Calculated properties

GGA-PBE gives Ga5AlP6 in P3m1 (+0.5% uniaxial strain along [1-100]) an electron effective mass m* of 0.17 m_0.

GGA-PBE predicts that SrCaHf2O6 in P4/mmm has an electron effective mass m* of 0.50 m_0.

GGA-PBEsol predicts that Na3K2F5 in R-3m has an electron effective mass m* of 0.55 m_0.

DFT-LDA gives Cs2ZnS2 in Ibam an electron effective mass m* of 0.26 m_0.

GGA-PBEsol gives Al5InN6 in P31m an electron effective mass m* of 0.28 m_0.

r2SCAN meta-GGA predicts that Ga7AlSb3As5 in Cm (remark: doubtful: the gap is so narrow that the bands may be inverted) has an electron effective mass m* of 0.05 m_0.

r2SCAN meta-GGA predicts that Mg2In2O5 in C2/m has an electron effective mass m* of 0.28 m_0.

rev-vdW-DF2 predicts that Ge8S3Se4Te in Pm (+4.5% shear strain between [001] and [010]) has an electron effective mass m* of 0.24 m_0.

r2SCAN meta-GGA predicts that HfZrO4 in C2/m has an electron effective mass m* of 2.73 m_0.

DFT-LDA gives CdZn4Te5 in I-4m2 an electron effective mass m* of 0.08 m_0.

DFT-LDA predicts that AlTaC2 in P6_3mc has an electron effective mass m* of 0.43 m_0.

GGA-PBE predicts that Zr2Sn2S7Se in P3m1 (at 2 GPa) (remark: doubtful: the gap is so narrow that the bands may be inverted) has an electron effective mass m* of 0.60 m_0.

DFT-LDA gives orthorhombic K3SbS4 (-1% biaxial strain in the (001) plane) an electron effective mass m* of 0.46 m_0.

r2SCAN meta-GGA gives Cd3S2Se in R3 an electron effective mass m* of 0.13 m_0.

GGA-PBEsol predicts that Sc3Al2GaN6 in Pmm2 has an electron effective mass m* of 0.35 m_0.

GGA-PBE predicts that Au8O3S in P-42m has an electron effective mass m* of 0.61 m_0.